DFT results

At the r2SCAN, against HSE06's band edges level, hydrogen in an interstitial position (H_i) in ordered Cd0.5Zn0.5Te in I-42d, #122 shows a defect donor level below the conduction band edge of 0.70 eV, a deepest defect transition level, from the nearer of the VBM and CBM of 0.70 eV, an acceptor ionization energy ΔEA from the valence band edge of 1.11 eV and a formation energy of H_i⁺ at the VBM of 1.09 eV.